Computed values

According to r2SCAN+rVV10, the reaction Ge-H* + GaMe3 → Ge-Me* + GaHMe2 (ligand's swap with surface hydrogen) on Ge(100)-(2×1), with one H on each dimer atom (1.28 nm² cell) has a Ge-C distance at the transition state (a bond that the reaction forms) of 2.51 Å, a Ga-H distance at the transition state (a bond that the reaction forms) of 1.68 Å, a Ge-H distance at the transition state (a bond that the reaction breaks) of 1.83 Å, a Ga-C distance at the transition state (a bond that the reaction breaks) of 2.15 Å and a lower bound on the transition state's imaginary frequency of 169 cm-1.